Simulation summary

ilmenite-type MnSnO3 (R-3) was studied in r²SCAN+U+rVV10, where its net moment equals 0.00 μB per atom.
Within rev-vdW-DF2, BaCu (P63/mmc) is found to have a net moment of 0.00 μB per atom.
YZr3O (Pm-3m) was studied in r2SCAN, where its net moment equals 0.00 μB per atom.
Within HSE06, Mg2CdWO6 (R3) is found to have a net moment of 0.00 μB per atom.
Y7BiV8O32 (I-4) was studied in r²SCANh, where its net moment equals 0.00 μB per atom.
TiVN (P4/nmm) was studied in r2SCAN, where its net moment equals 0.00 μB per atom.
ZnNi4O5 (C2/m) was studied in r²SCAN+U, where its net moment equals 0.00 μB per atom.
Hf2Zr2O (P4/mmm) was studied in r²SCAN+rVV10, where its net moment equals 0.00 μB per atom.
Within HSE06, La2Mn6Rh7WO24 (P-1) is found to have a net moment of 0.17 μB per atom.
HgTl2 (I4/mmm) was studied in r²SCAN+rVV10, where its net moment equals 0.00 μB per atom.
Within HSE06, CaZnF4 (I41/a) is found to have a net moment of 0.00 μB per atom.
Within r2SCAN, Ca3Zr2O7 (Cmcm) is found to have a net moment of 0.00 μB per atom.